Calculated properties

We ran optB88-vdW on Cu1 Ga2 Pt1 Sr1 [P4/nmm] (remark: doubtful: it includes the strain energy of another functional's geometry) and found that its formation energy from the elements is -0.63 eV atom⁻¹.
We ran HSEsol on Cd2 Ga1 Li1 S4 [I-4] and found that its computed direct band gap is 2.880 eV.
When Cu1 Pd6 [C2/m] is calculated with EAM (force field), the volume is 14.4 Å^3/atom.
We ran SCAN+rVV10 on B2 Ba1 Ge1 O6 [R-3] and found that its computed direct band gap is 5.051 eV.
We ran r²SCAN on La2 O7 Si2 [C2/m] and found that its computed direct band gap is 5.153 eV.
When Be1 Ca1 P2 Se3 Te3 [P1] is calculated with PET-MAD-S 1.6+D3(BJ) (machine-learned potential), the wavenumber of the lowest-lying optical phonon at the Brillouin zone centre (negative if imaginary) is 53.02 cm⁻¹.
We ran PET-OMat-S (machine-learned potential) on Cd1 Zn5 [P-62m] and found that its formation energy from the elements is 0.04 eV atom⁻¹.
When Al2 C5 Mo2 W1 [R3m] is calculated with PBEsol, the formation energy from the elements is 0.16 eV atom⁻¹.
When MnFe2Co2 [Fmm2] is calculated with PBEsol, the volume is 10.9 Å^3/atom.
When Mg3ZnO4 [Cmmm] is calculated with r²SCAN, the volume is 9.4 Å^3/atom.
When Ge1 Hf1 Mg2 O6 [R3] (R3 order with 23% unlike pairs) is calculated with AM05 (remark: doubtful: it includes the strain energy of another functional's geometry), the formation energy from the elements is -2.54 eV atom⁻¹.
We ran r²SCAN on Fe1 O4 Sb1 [I4_1md] (-2.4% biaxial strain in the (001) plane) and found that its volume is 10.7 Å^3/atom.